Computed values

Formula; Case; Theory; Remark; Distance along the interface normal from the film's last cations to the 1st electrode layer [angstrom]; Buckling of the first electrode layer [angstrom]; Total Bader charge in the interface-side half of the electrode slab [e/nm²]; Mean O Bader charge (outermost O sites of the film) [e]; Height of the film's outermost O atom relative to its last cation plane [angstrom]
ferroelectric Pca2_1 Hf0.5Zr0.5O2(111) film sandwiched between Ru(0001) electrodes under short-circuit conditions; 6 cation planes thick, ordered alloy, hcp Ru strained to fit the film, abrupt single-domain model, polarization counted from cubic fluorite, with Nb in place of the metal of the electrode's first plane at its top interface, polarized toward the top interface, at the interface that the polarization points away from; r²SCAN+rVV10; "not checked against measurements; the film became distorted at an interface"; 2.86; 0.15; 1.17; -1.24; 0.94
(001)-oriented monoclinic P21/c Hf0.5Zr0.5O2 between two O-ended RuO2(100) electrodes, short-circuited; 8 cation planes thick, ordered alloy, clamped to the polar phase's lattice, twofold axis a along the polar phase's long axis, rutile RuO2 strained to fit the film, abrupt single-domain model, at the wider of its two interfaces; r²SCAN+rVV10; "not checked against measurements; the film reconstructed here"; 1.82; 0.62; -1.31; -1.15; 1.25